First-principles data

We ran HSE06 on Ag3PSe4 (space group Pmn21) (+1.6% biaxial strain in the (100) plane) (remark: doubtful: this method may have relaxed the cell to another structure than the given one) and found that its computed energy band gap is 1.26 eV. When ZrSn2SSe5 (space group P3m1) is calculated with B3PW91, the computed energy band gap is 1.66 eV.